Calculated properties

Formula	Case	Method	Remark	Valence band edge of HfSe2 relative to the vacuum below the polar layer [eV]	Conduction band offset (HfSe2's edge minus the polar layer's) [eV]	Conduction band edge of HfSe2 relative to the vacuum below the polar layer [eV]
single-layer HfSe2 stacked on polar single-layer Ga2Se3 with the α-In2Se3 structure	1×1-on-1×1 interface, polar layer strained to the common lattice, its dipole oriented away from the HfSe2 adjoining its hexacoordinate side	r2SCAN+rVV10	not checked against measurements	-4.631	-0.275	-3.755